DFT results

| Crystal | Symmetry | System | Functional | Remark | Result |
|---|---|---|---|---|---|
| V2NiMnO7 | C2, no. 5 | - | HSE12 | not the ground state | net magnetic moment 0.64 μB/atom |
| Hg5InCa10 | Cm, no. 8 | intermediate defect pair | r²SCAN | - | shortest distance between the two In atoms 4.530 Å |
| RhLaSiN | P4/nmm, no. 129 | - | HSE06 | - | calculated band gap 0.00 eV |
| ordered CuGa0.5Al1.5 | P-4m2, no. 115 | neutral Al vacancy (site 3 of 3), calculated in a cell of 48 atoms | HSE12s | - | density of states within about 0.4 eV of the Fermi level 0.290 states/eV per atom |
| NiCu2Al | I4/mmm | - | LDA | doubtful: it includes the strain energy of another functional's geometry | formation energy -0.29 eV/atom |
| TaRb3S2Se2 | Fmm2, no. 42 | - | AM05 | - | calculated widest gap near the Fermi level 2.409 eV; calculated gap between filled and empty levels 2.409 eV |
| tantalum carbosulfide | - | vanadium substituting for Ta in a sheet, 1 of 14 replaced | r2SCAN+D3(BJ)-ATM | - | density of states within about 0.4 eV of the Fermi level 0.260 states/eV per atom |
| Sr5AgO6 | C2/m | neutral O vacancy (site 1 of 2), 36-atom cell, from the pure elements | HSE06 | doubtful: it includes the strain energy of another functional's geometry | formation energy 0.91 eV |
| HfN | P63/mmc | - | HSE06 | - | density of states within about 0.2 eV of the Fermi level 0.101 states/eV per atom |
| NaK2SbO4 | I-4, no. 82 | (100) face, film thickness 15.3 Å | HISS+SOC | - | calculated band gap 5.09 eV |
| B2 IrAl | Pm-3m | Pd substituting for Al, 1 in 16 | HSE06 | - | density of states within about 0.4 eV of the Fermi level 0.146 states/eV per atom |
| BiCr4Se8 | R-3m, no. 166 | neutral Cr vacancy (site 1 of 2), 26-atom supercell, referenced to the pure elements | MACE-MPA-0 (machine-learned potential) | - | formation energy 1.11 eV |